Computed values

At the DFT-PBEsol level, the v$_{Pd}^{×}$ defect (site 1 of 2) in orthorhombic MgPtPd$_4$ (space group Cmmm, #65) (36-atom cell, from the pure elements) shows a defect formation energy of 1.58 eV.
At the HSE06+D3(BJ) level, HfNb2Te6 (space group C2/m) shows a D(E) averaged from about 0.2 eV below to about 0.2 eV above E$_F$ of 0.395 states/eV per atom.
According to DFT-HSE06, the S$_{P}$ defect (site 1 of 8) in rhombohedral ordered In$_{0.375}$Al$_{0.625}$P (space group R3m, #160) (1 in 24) (remark: doubtful: it includes the strain energy of another functional's geometry) has a substitution energy E$_{sub}$ of 0.55 eV.
At the DFT-HSE06 level, the Ge$_{P}$ defect in monoclinic ordered MgSiP$_{0.5}$As$_{1.5}$ (space group C2, #5) (1 in 4) (remark: doubtful) shows a calculated max. energy gap near E$_F$ of 0.899 eV.
According to SevenNet-l3i5 (machine-learned potential), a neutral Cu interstitial in CdTiTeO6 (space group P312) (27-atom cell, from the pure elements) has a defect formation energy of 1.10 eV.
According to DFT-PBEsol, a monoclinic Cr$_2$Hf$_2$C$_3$(001) slab (space group C2/m, #12) (14.5 Å film) has a surface energy σ of 2.44 J/m².
At the DFT-r2SCAN level, Cd substituting for Ag (site 1 of 3) in SrMg2Ag9 (space group C2/m) (1 in 27) shows a D(E) averaged from about 0.4 eV below to about 0.4 eV above E$_F$ of 0.329 states/eV per atom.
According to DFT-PBEsol, a tetragonal Fe$_5$Co$_3$PdNi(110) slab (space group P4mm, #99) (5.7 Å film) has a calculated E$_g$ of 0.00 eV.
At the DFT-HSE06 level, the Zr$_{Pd}^{×}$ defect in tetragonal Zr$_2$NbPd (space group P4/mmm, #123) (32-atom cell) shows a D(E) averaged from about 0.4 eV below to about 0.4 eV above E$_F$ of 0.795 states/eV per atom.
According to r2SCAN50, tetragonal ordered MgS$_{0.75}$Te$_{0.25}$ (space group P-4m2, #115) has a calculated E$_g$ of 4.71 eV.
According to optB88-vdW, an orthorhombic YAlN$_2$(010) slab (space group Pna2$_1$, #33) (3.5 Å film) has an E$_{vac}$ − E$_{VBM}$ of 3.80 eV.
At the DFT-r2SCAN level, the Hg$_{In}$ defect in rhombohedral InSbSnS (space group R3m, #160) (1 in 8) shows a lattice parameter a of 4.771 Å, a cell parameter along the c axis of 18.87 Å, an avg. dopant–NN distance (4 neighbors) of 2.803 Å and a ΔV/V (per-atom volumes) of 0.363 %.
According to mBEEF, the Ga$_{Al}$ defect in C38-type manganese aluminum germanide (1 in 8) has a D(E) averaged from about 0.4 eV below to about 0.4 eV above E$_F$ of 0.343 states/eV per atom, a DOS spin polarization near E$_F$ of 31.23 %, a net spin magnetization integrated over the cell of 18.67 Bohr magnetons and a maximum site-projected spin moment of 2.545 Bohr magnetons.
According to DFT-r2SCAN, a neutral Pt-on-Sc antisite in ScPt3Al2 (space group P63/mmc) (48-atom cell) has a mean outward relaxation of the nearest neighbours around the defect of -0.020 Å and a maximum host-atom displacement of 0.094 Å.
At the DFT-HSE06 level, a tetragonal Nb$_5$Cu(110) slab (space group P4/mmm, #123) (4.7 Å film) shows a D(E) averaged from about 0.2 eV below to about 0.2 eV above E$_F$ of 0.949 states/eV per atom.
At the HSEsol level, the Cu$_{Ni}$ defect in cubic ZrFeNi$_4$ (space group F-43m, #216) (1 in 16) shows a D(E) averaged from about 0.4 eV below to about 0.4 eV above E$_F$ of 0.485 states/eV per atom, a DOS spin polarization near E$_F$ of -25.89 %, a net spin magnetization integrated over the cell of 17.94 Bohr magnetons and a maximum site-projected spin moment of 3.367 Bohr magnetons.
According to DFT-PBEsol, an orthorhombic RbCa$_2$Cl$_5$(100) slab (space group Immm, #71) (4.2 Å film) has an E$_{vac}$ − E$_{CBM}$ of 1.86 eV.
At the DFT-r2SCAN level, the La$_{Ba}$ defect in tetragonal BaPt$_4$Si$_4$ (space group I4/m, #87) (1 in 4) shows a lattice parameter a of 8.445 Å, a cell parameter along the c axis of 4.630 Å, an avg. dopant–NN distance (24 neighbors) of 3.711 Å and a ΔV/V (per-atom volumes) of -0.860 %.
At the DFT-HSE06 level, the v$_{Rh}^{×}$ defect in trigonal Ca$_6$RhPt (space group P-31c, #163) (32-atom cell, from the pure elements) (remark: doubtful: it includes the strain energy of another functional's geometry) shows a defect formation energy of 1.19 eV.
At the DFT-HSE06 level, monoclinic Rb$_2$Te$_5$ (space group C2/m, #12) shows a ΔH$_f$ of -0.60 eV/atom.
According to HSE03, stannite-type CZGSe (remark: doubtful) has a calculated max. energy gap near E$_F$ of 0.694 eV. In experiments on Cu2ZnGeSe4 (phase not stated), the band gap is 1.63 eV (direct).
According to DFT-HSE06, the Cl$_{N}$ defect (6-fold site) in rhombohedral Ca$_3$Ta$_3$WN$_8$ (space group R-3m, #166) (1 in 16) has a substitution energy E$_{sub}$ of 3.46 eV.
At the HSEsol level, a 2D sheet of monoclinic copper(II) tetracyanoborate (space group C2/m, #12) (1 layer) shows a calculated E$_g$ of 4.62 eV.
According to r2SCAN+SOC, an orthorhombic SrAgZn$_2$In(100) slab (space group Imm2, #44) (4.3 Å film) has a work function φ of 3.43 eV.